Simulation summary

Q: What does r²SCAN give for BaN2F (Pmmn, No. 59)?
A: The 5d-projected local density of states at the Fermi level per eV per barium atom is 0.020, the 2p-projected local density of states at the Fermi level per eV per nitrogen atom is 0.082 and the 2p-projected local density of states at the Fermi level per eV per fluorine atom is 0.001.

Q: What does r²SCAN give for SrMg11Pd (C2/m, No. 12)?
A: The 4d-projected local density of states at the Fermi level per eV per strontium atom is 1.59 and the 4d-projected local density of states at the Fermi level per eV per palladium atom is 0.17.

Task: estimate the r²SCAN result for Rh3Zn8 (C2/m, No. 12).
Answer: 4d-projected local density of states at the Fermi level per eV per rhodium atom 0.54 and 3d-projected local density of states at the Fermi level per eV per zinc atom 0.009

Task: estimate the r²SCAN result for La2Rh4PdAs3 (P-4m2, No. 115).
Answer: 5d-projected local density of states at the Fermi level per eV per lanthanum atom 0.39, 4f-projected local density of states at the Fermi level per eV per lanthanum atom 0.063, 4d-projected local density of states at the Fermi level per eV per rhodium atom 0.47, 4d-projected local density of states at the Fermi level per eV per palladium atom 0.56, 4s-projected local density of states at the Fermi level per eV per arsenic atom 0.017 and 4p-projected local density of states at the Fermi level per eV per arsenic atom 0.32

Q: What does r²SCAN give for Hf2PS (R3m, No. 160)?
A: The 5d-projected local density of states at the Fermi level per eV per hafnium atom is 0.90, the 3p-projected local density of states at the Fermi level per eV per phosphorus atom is 0.16 and the 3p-projected local density of states at the Fermi level per eV per sulfur atom is 0.080.

Q: What does r²SCAN give for Zr5Ga2Al (I4/mcm, No. 140)?
A: The 4d-projected local density of states at the Fermi level per eV per zirconium atom is 0.91, the 4s-projected local density of states at the Fermi level per eV per gallium atom is 0.019, the 4p-projected local density of states at the Fermi level per eV per gallium atom is 0.28 and the 3p-projected local density of states at the Fermi level per eV per aluminum atom is 0.23.

Q: What does r²SCAN give for Ca2ZnSi3 (Imm2, No. 44)?
A: The 3d-projected local density of states at the Fermi level per eV per calcium atom is 0.39, the 3d-projected local density of states at the Fermi level per eV per zinc atom is 0.011 and the 3p-projected local density of states at the Fermi level per eV per silicon atom is 0.27.

Task: estimate the r²SCAN result for La2Pt4Sn3Ge (P-4m2).
Answer: 4p-projected local density of states at the Fermi level per eV per germanium atom 0.26

Task: estimate the r²SCAN result for Mg3Co2Si (Fd-3m).
Answer: 3d-projected local density of states at the Fermi level per eV per cobalt atom 0.93 and 3p-projected local density of states at the Fermi level per eV per silicon atom 0.21

Task: estimate the r²SCAN result for SrAuZn3 (I4mm, No. 107).
Answer: 4d-projected local density of states at the Fermi level per eV per strontium atom 0.84, 5d-projected local density of states at the Fermi level per eV per gold atom 0.058 and 3d-projected local density of states at the Fermi level per eV per zinc atom 0.006

Task: estimate the r²SCAN result for Zr2Pt2Au (P4/mbm, No. 127).
Answer: 4d-projected local density of states at the Fermi level per eV per zirconium atom 0.93, 5d-projected local density of states at the Fermi level per eV per platinum atom 0.18 and 5d-projected local density of states at the Fermi level per eV per gold atom 0.14

Q: What does r²SCAN give for La7AsN5 (Cmcm)?
A: The 5d-projected local density of states at the Fermi level per eV per lanthanum atom is 0.42, the 4f-projected local density of states at the Fermi level per eV per lanthanum atom is 0.045, the 4s-projected local density of states at the Fermi level per eV per arsenic atom is 0.004, the 4p-projected local density of states at the Fermi level per eV per arsenic atom is 0.040 and the 2p-projected local density of states at the Fermi level per eV per nitrogen atom is 0.033.

Task: estimate the r²SCAN result for NiRuIr3 (P21/m).
Answer: 3d-projected local density of states at the Fermi level per eV per nickel atom 1.29, 4d-projected local density of states at the Fermi level per eV per ruthenium atom 1.29 and 5d-projected local density of states at the Fermi level per eV per iridium atom 1.03

Q: What does r²SCAN give for CuMn2GeS4 (I-42m)?
A: The 3d-projected local density of states at the Fermi level per eV per copper atom is 0.023, the 3d-projected local density of states at the Fermi level per eV per manganese atom is 0.029, the 4s-projected local density of states at the Fermi level per eV per germanium atom is 0.077, the 4p-projected local density of states at the Fermi level per eV per germanium atom is 0.003 and the 3p-projected local density of states at the Fermi level per eV per sulfur atom is 0.038.

Task: estimate the r²SCAN result for Ba4CaSb3O12 (Im-3m, No. 229).
Answer: 5d-projected local density of states at the Fermi level per eV per barium atom 0.003, 3d-projected local density of states at the Fermi level per eV per calcium atom 0.040, 5s-projected local density of states at the Fermi level per eV per antimony atom 0.25, 5p-projected local density of states at the Fermi level per eV per antimony atom 0.036 and 2p-projected local density of states at the Fermi level per eV per oxygen atom 0.072

Q: What does r²SCAN give for Y2Al2SnSi (Amm2, No. 38)?
A: The 4d-projected local density of states at the Fermi level per eV per yttrium atom is 0.38, the 3p-projected local density of states at the Fermi level per eV per aluminum atom is 0.10, the 5s-projected local density of states at the Fermi level per eV per tin atom is 0.015, the 5p-projected local density of states at the Fermi level per eV per tin atom is 0.25 and the 3p-projected local density of states at the Fermi level per eV per silicon atom is 0.21.

Q: What does r²SCAN give for Sr2Pt2Au (Immm, No. 71)?
A: The 4d-projected local density of states at the Fermi level per eV per strontium atom is 0.22, the 5d-projected local density of states at the Fermi level per eV per platinum atom is 0.24 and the 5d-projected local density of states at the Fermi level per eV per gold atom is 0.10.

Q: What does r2SCAN+rVV10 give for BaLaMnSe4 (Cmcm, No. 63)?
A: The 5d-projected local density of states at the Fermi level per eV per barium atom is 0.034, the 5d-projected local density of states at the Fermi level per eV per lanthanum atom is 0.025, the 4f-projected local density of states at the Fermi level per eV per lanthanum atom is 0.013, the 3d-projected local density of states at the Fermi level per eV per manganese atom is 0.24 and the 4p-projected local density of states at the Fermi level per eV per selenium atom is 0.17.

Task: estimate the r²SCAN result for ScMgAg (I4mm, No. 107).
Answer: 3d-projected local density of states at the Fermi level per eV per scandium atom 1.31 and 4d-projected local density of states at the Fermi level per eV per silver atom 0.054

Task: estimate the r²SCAN result for Cu2ZrTeSeS (C2/m, No. 12).
Answer: 3d-projected local density of states at the Fermi level per eV per copper atom 0.016, 4d-projected local density of states at the Fermi level per eV per zirconium atom 0.14, 5s-projected local density of states at the Fermi level per eV per tellurium atom 0.001, 5p-projected local density of states at the Fermi level per eV per tellurium atom 0.056, 4p-projected local density of states at the Fermi level per eV per selenium atom 0.013 and 3p-projected local density of states at the Fermi level per eV per sulfur atom 0.006

Q: What does r²SCAN give for Mg5Pt4Ge (P4/mmm, No. 123)?
A: The 5d-projected local density of states at the Fermi level per eV per platinum atom is 0.25, the 4s-projected local density of states at the Fermi level per eV per germanium atom is 0.066 and the 4p-projected local density of states at the Fermi level per eV per germanium atom is 0.40.

Task: estimate the r²SCAN result for Zr6RhPd (R-3, No. 148).
Answer: 4d-projected local density of states at the Fermi level per eV per zirconium atom 1.02, 4d-projected local density of states at the Fermi level per eV per rhodium atom 0.44 and 4d-projected local density of states at the Fermi level per eV per palladium atom 0.21

Q: What does r²SCAN give for SrPd2In2 (P4/nmm, No. 129)?
A: The 4d-projected local density of states at the Fermi level per eV per strontium atom is 0.45, the 4d-projected local density of states at the Fermi level per eV per palladium atom is 0.21, the 5s-projected local density of states at the Fermi level per eV per indium atom is 0.076 and the 5p-projected local density of states at the Fermi level per eV per indium atom is 0.58.

Q: What does r²SCAN give for Y3TaB7 (Cmcm, No. 63)?
A: The 4d-projected local density of states at the Fermi level per eV per yttrium atom is 0.52, the 5d-projected local density of states at the Fermi level per eV per tantalum atom is 0.51 and the 2p-projected local density of states at the Fermi level per eV per boron atom is 0.15.